PBE predicts that a (1 0 0) slab of Zn$_{2}$Al$_{5}$ (C2/m, No. 12) (film 4.7 angstroms in thickness) has an average nearest-neighbor distance of 2.706 Å, a film thickness measured between the outermost atomic centers of 3.527 Å and a min. internuclear distance of 2.666 Å.
PBE gives a (1 1 0) slab of zincblende iron mononitride (F$\bar{4}$3m, No. 216) (film 10.5 angstroms in thickness) (remark: doubtful) an average nearest-neighbor distance of 1.811 Å, a film thickness measured between the outermost atomic centers of 9.162 Å and a min. internuclear distance of 1.759 Å.
PBEsol predicts that the (110) surface of WMoSi4 (Cmme) (7.8 Å film) has an average nearest-neighbor distance of 2.463 Å, a film thickness measured between the outermost atomic centers of 7.289 Å and a min. internuclear distance of 2.359 Å.
PBE predicts that the (001) surface of ZnSeO4 (P2/c) (9.6 Å film) (remark: doubtful: the cells may differ in a second way, such as a distortion that only some of them made, so their differences needn't come from the stated change) has an average nearest-neighbor distance of 1.725 Å, a film thickness measured between the outermost atomic centers of 10.81 Å and a min. internuclear distance of 1.670 Å.
PBE predicts that a (0 1 0) slab of Ni$_{2}$Ge (dinickel germanide) (Pnma, No. 62) (film 7.7 angstroms in thickness) has an average nearest-neighbor distance of 2.386 Å, a film thickness measured between the outermost atomic centers of 6.095 Å and a min. internuclear distance of 2.358 Å.
rev-vdW-DF2 gives an atomically thin sheet of MnFeP$_{2}$S$_{6}$ (C2, No. 5) (number of layers: 1) an average nearest-neighbor distance of 2.143 Å, a separation of the outermost nuclei along the surface normal of 3.155 Å and an a of 5.912 Å.
PBEsol gives a (0001) slab of Bi$_{2}$O$_{3}$ (bismuth oxide) (R$\bar{3}$c, No. 167) (film 6.9 angstroms in thickness) an average nearest-neighbor distance of 2.176 Å, a film thickness measured between the outermost atomic centers of 5.981 Å and a min. internuclear distance of 2.109 Å.
PBE gives a (1 0 0) slab of orthorhombic nickel germanide (film 8.1 angstroms in thickness) an average nearest-neighbor distance of 2.381 Å, a film thickness measured between the outermost atomic centers of 7.330 Å and a min. internuclear distance of 2.344 Å.
r2SCAN predicts that a (0 0 1) slab of SrZrO$_{3}$ (strontium zirconate) (Pnma, No. 62) (film 8.6 angstroms in thickness) has an average nearest-neighbor distance of 2.122 Å, a film thickness measured between the outermost atomic centers of 7.641 Å and a min. internuclear distance of 1.925 Å.
PBE predicts that a (1 0 0) slab of Ba$_{4}$In$_{2}$S$_{5}$Te$_{2}$ (P4/mbm, No. 127) (film 8.5 angstroms in thickness) has an average nearest-neighbor distance of 2.760 Å, a film thickness measured between the outermost atomic centers of 7.302 Å and a min. internuclear distance of 2.432 Å.
PBE+D3(BJ) predicts that an atomically thin sheet of TaTe$_{2}$ (tantalum ditelluride) (P6$_{3}$/mmc, No. 194) (N = 2 layers) has an average nearest-neighbor distance of 2.788 Å, a separation of the outermost nuclei along the surface normal of 10.33 Å and an average spacing between adjacent layers of 6.631 Å.
PBE predicts that the (10-10) surface of Tl2As2TiS6 (P-3) (17.2 Å film) has an average nearest-neighbor distance of 2.411 Å, a film thickness measured between the outermost atomic centers of 15.63 Å and a min. internuclear distance of 2.205 Å.
LDA gives a (1 0 0) slab of tetragonal hafnium oxide (film 3.5 angstroms in thickness) an average nearest-neighbor distance of 1.965 Å, a film thickness measured between the outermost atomic centers of 1.863 Å and a min. internuclear distance of 1.965 Å.
PBEsol gives a (1 0 0) slab of MgZn$_{3}$S$_{4}$ (Pmn2$_{1}$, No. 31) (film 9.6 angstroms in thickness) an average nearest-neighbor distance of 2.296 Å, a film thickness measured between the outermost atomic centers of 8.195 Å and a min. internuclear distance of 2.233 Å.
PBE predicts that a (0 0 1) slab of Th2S3-type titanium(III) oxide (film 12.3 angstroms in thickness) has an average nearest-neighbor distance of 2.000 Å, a film thickness measured between the outermost atomic centers of 11.41 Å and a min. internuclear distance of 1.857 Å.
PBEsol predicts that a (11$\bar{2}$0) slab of WSiC$_{2}$ (P6$_{3}$mc, No. 186) (film 6.2 angstroms in thickness) has an average nearest-neighbor distance of 1.885 Å, a film thickness measured between the outermost atomic centers of 4.763 Å and a min. internuclear distance of 1.802 Å.